compound, symmetry, case, theory, remark, classical capture barrier from the configuration-coordinate curves (hole capture at charge -2) [eV]
InGaZnO4, "P2/m, no. 10", "O_i-O_i associate, with its cations ordered, net spin 1 μB at charge -1 and 0 μB at charge -2", r²SCAN, "one charge is never the lowest (negative U); the pair isn't bound at some charges; from an extrapolated curve; such barriers missed their lab check, and real ones can be far lower", 0.15
diamond cubic Si, -, "O_i-Zn_Si associate, net spin 1 μB at charge -1 and 0 μB at charge -2", DD-r2SCAN, "the pair isn't bound at some charges; one vibration describes it poorly; from an extrapolated curve; such barriers missed their lab check, and real ones can be far lower", 1.67